DFT results

α-MoCs2O4 was studied in DFT-r2SCAN, where its rms displacement of O along the a axis at 298 K equals 0.200 Å, its √⟨u_b²⟩ of O at 298 K equals 0.224 Å and its √⟨u_c²⟩ of O at 298 K equals 0.213 Å.

Hole transport in Ruddlesden-Popper Zr2Ba3S7 (I4/mmm) was studied in HSE06 + SOC, where its thermoelectric power at 300 K and a carrier density of 1e+18 cm⁻³ equals 555 uV/K, its thermoelectric power at 300 K and a carrier density of 1e+19 cm⁻³ equals 358 uV/K, its thermoelectric power at 300 K and a carrier density of 1e+20 cm⁻³ equals 176 uV/K and its thermoelectric power at 300 K and a carrier density of 1e+21 cm⁻³ equals 91 uV/K.

tetragonal Cr3Ba2As2O2 (I4/mmm) was studied in DFT-r2SCAN, where its √⟨u_c²⟩ of O at 298 K equals 0.113 Å and its u_rms of O perpendicular to c at 298 K equals 0.076 Å.

Hole transport in tetragonal silver mercury indium telluride Ag3Hg2In3Te8 (P-4) was studied in r2SCAN + SOC (remark: The undoped crystal's own electrons and holes change the coefficient by 10 μV/K or more up to 10¹⁸ per cm³ at 300 K, up to 10¹⁹ at 600 K and up to 10¹⁹ at 900 K, and the second set's often at heavier doping and lower temperature too. Those values, of which some even have their sign reversed, hang on the gap, and on giving electrons and holes the same relaxation time. r2SCAN usually makes a gap too narrow. HSE06 gives these bands a gap of 0.48 eV), where its peak τ-scaled power factor σS²/τ at 300 K equals 4.9 ×10¹⁰ W/(m K² s), its peak τ-scaled power factor σS²/τ at 600 K equals 14 ×10¹⁰ W/(m K² s) and its peak τ-scaled power factor σS²/τ at 900 K equals 23 ×10¹⁰ W/(m K² s).

stibioclaudetite (SbAsO3) (T = 300 K) was studied in r2SCAN+rVV10, where its phonon thermal conductivity in the a direction inside one 100 nm grain equals 2.9 W/m-K, its lattice contribution to the thermal conductivity along b within one grain of size 100 nm equals 1.2 W/m-K and its c-axis lattice thermal conductivity of a single 100 nm grain equals 2.4 W/m-K.

Within DFT-r2SCAN, orthorhombic yttrium scandium nitride YSc2N3 (Immm) is found to have a specific heat capacity at constant volume cV (T = 298 K) of 0.534 J/(g K).

Within DFT-r2SCAN, rhombohedral zinc indium tin oxide ZnIn2SnO6 (R3) is found to have a √⟨u_c²⟩ of O at 298 K of 0.082 Å and a u_rms of O perpendicular to c at 298 K of 0.074 Å.

zinc-blende GaSb was studied in DFT-r2SCAN, where its RMS displacement per Cartesian direction of Ga atoms at 0 K equals 4.5 pm, its RMS displacement per Cartesian direction of Ga atoms at 300 K equals 10.7 pm, its RMS displacement per Cartesian direction of Sb atoms at 0 K equals 3.9 pm and its RMS displacement per Cartesian direction of Sb atoms at 300 K equals 9.9 pm.

Hole transport in FeSi-type AlPt was studied in HSE06 + SOC, where its thermoelectric power at 300 K and a carrier density of 1e+18 cm⁻³ equals 17 uV/K, its thermoelectric power at 300 K and a carrier density of 1e+19 cm⁻³ equals 17 uV/K, its thermoelectric power at 300 K and a carrier density of 1e+20 cm⁻³ equals 19 uV/K and its thermoelectric power at 300 K and a carrier density of 1e+21 cm⁻³ equals 24 uV/K.

Within r2SCAN + SOC, electrons as charge carriers in cubic Cu4Al intermetallic (P213) (remark: The undoped crystal's own electrons and holes change the coefficient by 10 μV/K or more up to 10²¹ per cm³ at 300 K, up to 10²¹ at 600 K and up to 10²¹ at 900 K, and the second set's often at heavier doping and lower temperature too. Those values, of which some even have their sign reversed, hang on the overlap, and on giving electrons and holes the same relaxation time. r2SCAN can close a real gap. HSE06 gives these bands no gap) is found to have a thermoelectric power at 900 K and a carrier density of 1e+18 cm⁻³ of 3 uV/K, a thermoelectric power at 900 K and a carrier density of 1e+19 cm⁻³ of 3 uV/K, a thermoelectric power at 900 K and a carrier density of 1e+20 cm⁻³ of 3 uV/K and a thermoelectric power at 900 K and a carrier density of 1e+21 cm⁻³ of 0 uV/K.

monoclinic CdCu2GeTe3S (Cm) was studied in r2SCAN+rVV10, where its convex hull distance ΔE_hull equals 34 meV per atom, its cohesive energy (E_coh) equals 3.29 eV atom⁻¹, its density equals 5.85 g/cm3 and its formation energy per atom including spin-orbit coupling equals -0.252 eV atom⁻¹.

Hole transport in monoclinic strontium calcium oxide Sr5CaO6 (C2/m) was studied in HSE06 + SOC, where its thermoelectric power at 900 K and a carrier density of 1e+18 cm⁻³ equals 863 uV/K, its thermoelectric power at 900 K and a carrier density of 1e+19 cm⁻³ equals 664 uV/K, its thermoelectric power at 900 K and a carrier density of 1e+20 cm⁻³ equals 466 uV/K and its thermoelectric power at 900 K and a carrier density of 1e+21 cm⁻³ equals 272 uV/K.